Computed values

clean Si(100)-p(2×2) surface with asymmetric dimers, surface Si atom (bonded to 3 Si, and to C of the adsorbate; 0.5 Å below the adsorbate-free surface's top heavy atom) beside intact adsorbed W(CO)6, surface concentration Γ = 0.85 nm⁻² by HSE06 ΔSCF on r²SCAN+rVV10 geometries (remark: its lab check passed, but had no case like this; at best metastable, as a reacted form is lower) -> core-level Si 2p3/2 binding energy (from the vacuum level of the adsorbate-free surface, calibrated to one measured line) 104.37 eV, core-level Si 2p3/2 binding-energy shift (relative to the substrate's own line) 0.08 eV
α-cristobalite SiO2(101) with 4.9 single silanols per nm², Si atom (in Cl4HOSi2; bonded to O, Cl and Si, and to O of the surface) of the adsorbed product of the step O-Si(SiCl3)Cl2* + H2O → O-Si(SiCl3)Cl(OH)* + HCl (earlier: Si2Cl6 binds at O-H and loses Cl as HCl; SiCl3 = trichlorosilyl), coverage 0.61 per nm² by HSE06 ΔSCF on r²SCAN+rVV10 geometries (remark: its lab check passed, but had no case like this; the product may have lower forms) -> core-level Si 2p3/2 binding energy (from the vacuum level of the adsorbate-free surface, calibrated to one measured line) 108.43 eV, core-level Si 2p3/2 binding-energy shift (relative to the substrate's own line) -0.26 eV